First-principles data

| Compound | Space group | System | Method | Remark | Result | lab value |
|---|---|---|---|---|---|---|
| rhombohedral NaSbTe₂ | No. 166 | +1.2% uniaxial strain along [0001] | PBE+D3(BJ) | - | direction-averaged hole mass m_h (harmonic mean) 0.496 m_0; elastic strain energy 0.558 meV per atom; uniaxial stress (tension positive) 0.389 GPa | - |
| KNaTa2O6 | P4/mmm | - | DFT-PBEsol | - | theoretical energy gap 2.15 eV | - |
| LiPdAl2 | Fm-3m | - | DFT-PBEsol | - | lowest q = 0 optical phonon frequency ν_opt (minus sign if imaginary) 199.5 cm⁻¹ | - |
| trigonal Hf₂N₂S | No. 164 | - | DFT-r2SCAN | - | Debye temperature from elastic wave velocities 416.3 K | - |
| cubic lanthanum aluminium oxide | No. 221 | +1% biaxial strain in the (001) plane, other dimensions held | DFT-PBE | doubtful | direction-averaged hole mass m_h (harmonic mean) 0.913 m_0 | - |
| emplectite BiCuS₂ | - | - | HSE06+D3(BJ) | - | theoretical energy gap 1.23 eV | band gap 1.65 eV (approximate value) |
| In5AlN4As2 | Cm | - | PET-OMAD-S (machine-learned potential) | without LO-TO splitting | ω_max(Γ) 642 cm⁻¹ | - |
| RbSnClI2 | P4/mmm | at 4 GPa | LAK | - | theoretical energy gap 0.00 eV | - |
| orthorhombic NiTiSi | - | - | DFT-r2SCAN | - | near-Fermi-level density of states (DOS, window half-width ≈ 0.4 eV) 0.463 states/eV per atom | - |
| CdGeCl₆ | - | free-standing 2D crystal, on the lattice of CdSiCl6 | HSE06+D3(BJ) | - | theoretical energy gap 3.92 eV | - |
| La2Pd7Ni2Sb3 | Cmcm | - | DFT-PBE | - | highest spin moment of any atom 0.000 μ_B | - |
| monoclinic AlYIn₂N₄ | No. 8 | - | DFT-PBE | - | density 5.507 g/cm3; average nearest-neighbor distance 2.049 angstrom; length of lattice vector a 12.80 angstrom; b 3.505 angstrom; unit-cell edge length c 6.073 angstrom; lattice parameter β (conventional cell) 117.3 deg | - |